DFT results

DFT (r2SCAN) predicts that Ga3LaZn (space group I-4m2) has an atomic volume of 19.8 Å3/atom. In the lab, BaS4SnZn (Fdd2) shows a band gap of 3.25 eV (orthorhombic). hybrid DFT (HSE06) gives BaS4SnZn (space group Fdd2) a computed minimum direct band gap of 3.42 eV and a computed electronic band gap Eg with SOC included of 3.39 eV. DFT (r2SCAN) predicts that CaP2Pd4 (space group P42/mnm) has a computed Eg of 0.00 eV. RPBE gives AuN4Ti5 (space group R-3m) (compare: mixture) a GGA-RPBE atomic volume of 11.40 Å3/atom and a formation energy computed using the RPBE functional of -1.310 eV atom⁻¹. DFT (r2SCAN) predicts that Gd2O2Te (gadolinium oxytelluride) (space group I4/mmm) has an elongation of the Wulff polyhedron of 1, a flatness of the Wulff construction of 1.39, a Wulff-shape surface energy Σγ_hkl A_hkl/ΣA_hkl of 0.81 J m⁻², a 5 nm particle formation energy of -3.055 eV atom⁻¹ and a Wadell sphericity of the Wulff polyhedron of 0.902. DFT (r2SCAN) gives a P(i) center in inverse spinel magnesium gallate (space group Imma) a relaxation volume Ω_rel of an interstitial phosphorus atom of 28.6 Å^3 and a net cell magnetic moment change ΔM for one added P atom of 0.00 Bohr magnetons. hybrid DFT (HSE06) gives K2Te2O5 (space group P21/c) a computed minimum direct band gap of 4.76 eV and a computed electronic band gap Eg with SOC included of 4.61 eV. DFT (r2SCAN) predicts that Au7Ba4F32Ga (space group P1) has a total magnetic moment per atom of 0.00 Bohr magnetons per atom.